Calculated properties

Q: What does r2SCAN+rVV10 give for a (2-1-12) slab of O6SbTiY (space group P312, #149) (against: Si) (remark: about 0.7 eV less on a face of like energy)?
A: The ionisation energy I at the semilocal level is 7.76 eV and the semilocal EA is 4.36 eV.